Formula  Space group  Functional  Remark  Energy relative to the P4/ncc phase [meV atom⁻¹]
hexagonal WO3  #191  LDA  doubtful: it includes the strain energy of another functional's geometry  40.83